Simulation summary

Within r2SCAN+rVV10, the band of the bend of OH bonded to two Al (the 2nd highest in wavenumber of 3 such; 2 modes per cell) at the reacting site before the step O-H* + SiCl4 → O-SiCl3* + HCl on hydroxylated α-Al2O3(0001), with 15.3 bridging OH per nm² (1.4 nm² cell) (remark: not checked against measurements; less sure, as it couples to atoms that were held) is found to have an infrared intensity (per cell, field normal to the surface) of 4.6 km/mol.

Within rev-vdW-DF2//r2SCAN+rVV10, the reaction Cl* + H* → HCl(g) (recombinative desorption) at the two atoms of one dimer (Ge-Cl and Si-H) on hydrogen-passivated (2×1) reconstruction of the germanium (001) surface, outside the reaction site (surface cell area 2.56 nm²) (remark: not checked against measurements) is found to have a reaction energy (to the separated products) of 2.09 eV, a reaction energy (to the adsorbed products, before desorption) of 1.99 eV and a desorption energy of the gaseous product of 0.10 eV.

A Ga atom (bonded to 4 O; to 5 O without the defect; 2.28 Å from the defect) at an O vacancy holding two H (charge 0; as two H on metals; the missing O was bonded to 2 In, 1 Ga and 1 Zn; nearest metals In at 2.1 Å, In at 2.1 Å, Ga at 2.3 Å, Zn at 2.8 Å and Ga at 3.3 Å) in amorphous In-Ga-Zn-O (In:Ga:Zn = 3:1:2) was studied in LAK on r2SCAN geometries (remark: such values missed their lab check; a learned potential made the glass; includes a lasting rearrangement of the glass), where its quadrupole coupling C_Q of ⁷¹Ga equals 15.0 MHz.

the gas-phase reaction Al(CH3)I2 → Al(CH3)I + I was studied in r2SCAN-D4//PBE0-D3(BJ) (remark: not checked against measurements), where its reaction enthalpy at 298 K equals 330.1 kJ/mol.

dissociative electron attachment to gas-phase MgI₂ yielding MgI⁻ + I was studied in PBE0-D3(BJ)//ωB97X-D3(BJ) (remark: not checked against measurements), where its thermochemical threshold energy at 0 K equals 1.63 eV.

the reaction CCHCO* → CHC* + CO* on Ru(10-15) was studied in harmonic transition-state theory on RPBE//rev-vdW-DF2, where its log10 of the forward rate constant in s⁻¹ (200 °C) equals 13.0, its log10 of the forward rate constant in s⁻¹ (300 °C) equals 13.1, its log10 of the forward rate constant in s⁻¹ (400 °C) equals 13.1 and its log10 of the backward rate constant in s⁻¹ (300 °C, per site at unit coverages) equals 2.9.

the aqueous cleavage of the Si-O bond of Si(CH2Cl)(OH)2-OSiH3 (a cluster model of a low-k film or a silane's monolayer) by water (helped by H3PO4) (3 extra explicit H2O, [etchant] = 1 M, associative pathway) was studied in r2SCAN-D4/SMD//B3LYP-D4 (remark: this method missed its lab check; in ωB97M-V/SMD it lies below a neighboring minimum, so is no barrier from that side), where its Gibbs energy of the first transition state relative to the separated reactants (Si-O forms and H transfer, 25 °C) equals 69.5 kJ/mol and its Gibbs energy of the second transition state relative to the separated reactants (Si-O breaks and H transfer, 25 °C) equals 76.6 kJ/mol.

Within RPBE//rev-vdW-DF2, the reaction C2H2* → 2 CH* on Mo(110) is found to have an activation barrier from the adsorbed reactant of 1.07 eV and an energy of the transition state relative to the gas-phase reactant of -2.34 eV.

Within DFT (r2SCAN), cubic indium monophosphide (space group F4̄3m) (under [110] uniaxial compressive stress) (remark: past the first instability in r2SCAN) is found to have a volume change (at 14% compressive strain) of -7.8 %, a volume change (at 16% compressive strain) of -9.2 %, a volume change (at 18% compressive strain) of -10.2 %, a volume change (at 19% compressive strain) of -10.6 %, a volume change (at 20% compressive strain) of -10.5 % and a volume change (at 20.5% compressive strain) of -10.6 %.

Within DFT (r2SCAN), an O atom (bonded to 2 In and 1 Zn; 3.39 Å from the defect) at interstitial H (charge +1; as a hydroxyl; nearest metals Zn at 2.6 Å, Zn at 2.6 Å, In at 2.8 Å, In at 2.9 Å and Ga at 3.2 Å) in amorphous InGaZnO4 of low density (5.24 g/cm³) (remark: not checked against measurements; a learned potential made the glass; without the cell's charged background, about 0.2 eV higher per unit of positive charge; with the core hole its sign may differ) is found to have an initial-state O 1s binding-energy shift (relative to its element's mean in the defect-free film) of -0.73 eV and an initial-state O 1s binding-energy shift (relative to the same atom without the defect) of 0.06 eV.

Within ωB97M-V//r2SCAN+rVV10, the reaction SiH4 → SiH3* + H* (opening one of the surface's Si-Si bonds) on Si(100)-(2×1):H with one H per dimer atom (1.18 nm² surface unit cell) (remark: not checked against measurements) is found to have a reaction energy (from the separated reactants to the adsorbed products) of -0.28 eV.

Within PBEsol ΔSCF on HSE06 geometries, a Ge atom (bonded to 3 Si at 2.43 to 2.65 Å and 1 Ge at 2.46 Å; 2.0 Å from the defect's centre; 5.8 Å into the Si0.75Ge0.25 from the interface) at a Si vacancy (charge -1; spin moment 1 μB; 4.8 Å into the Si0.75Ge0.25 from the interface) in a stack of SiO2 on Si0.75Ge0.25(001) strained to Si (remark: atoms' shifts narrowly missed their lab check; one small model of the interface; the alloy is an ordered stand-in; not converged with the cell's size) is found to have an initial-state part of the Ge 2p shift (relative to the same atom without the defect) of -0.22 eV.